CaMgAu in P4/nmm by r²SCAN -> shear modulus G 21.2 GPa, Young's modulus 56.0 GPa, Poisson ratio (ν) 0.32, ρ 6.04 g/cm3, incompressibility K 51.5 GPa, universal anisotropy index (5G_V/G_R + K_V/K_R − 6) 0.30